compound & case & method & remark & principal value of A(²⁵Mg) with the lowest magnitude [MHz] & ²⁵Mg principal hyperfine coupling constant of intermediate magnitude [MHz] & magnesium-25 hyperfine interaction along the principal axis of strongest coupling [MHz] \\
\hline
MgO & Tc dopant on a Mg site, charge +2, spin 3/2, about Oh symmetry, nucleus: Mg with 6 O at 2.05 to 2.15 Å, 3.04 Å from the atom with the most spin, mean of 12 alike & hybrid DFT (HSE06) & the isotropic part lacks core polarization & -0.38 & -0.39 & -0.89 \\